Computed values

Compound; Symmetry; Case; Functional; Remark; Result; measured
NbVF6; I4/mmm; -0.5% uniaxial strain along [110]; DFT (PBEsol); -; "mean density of states in a window of roughly ±0.4 eV centred on E_F 0.523 states/eV per atom; highest zone-center phonon frequency of the computed cell 553.4 cm⁻¹; maximum spin magnetic moment on a single atom 1.978 μB; strain energy E_s 0.311 meV per atom; uniaxial stress (+ tensile, − compressive) -1.278 GPa"; -
hcp Pd; P63/mmc; -; DFT (PBEsol); -; "mean density of states in a window of roughly ±0.4 eV centred on E_F 1.881 states/eV per atom; Drude plasma energy ħω_p averaged over directions 6.747 eV; c-axis Drude plasma frequency 6.641 eV; orientation-averaged ρλ product 4.040 10⁻¹⁶ Ω m²; ρ_0λ within the basal plane 3.770 10⁻¹⁶ Ω m²; ρλ along the c-axis 4.713 10⁻¹⁶ Ω m²"; Pd (Fm-3m): plasma energy = 6.5 eV (crystalline, Drude fit), plasma energy = 6.5 eV (crystalline, Drude range up to 0.16 eV, damping 0.16 eV, optical)
As (arsenic); P-3m1, No. 164; -; DFT (LDA); doubtful: it relaxed to a cell whose proportions differ from the given one's by over 8%; "mean density of states in a window of roughly ±0.4 eV centred on E_F 0.187 states/eV per atom; highest zone-center phonon frequency of the computed cell 287.2 cm⁻¹"; -
ordered PtS0.5Se1.25Te0.25; P3m1, No. 156; (0001) plane strained biaxially by +1%; r²SCAN+rVV10; -; mean density of states in a window of roughly ±0.4 eV centred on E_F 0.260 states/eV per atom; -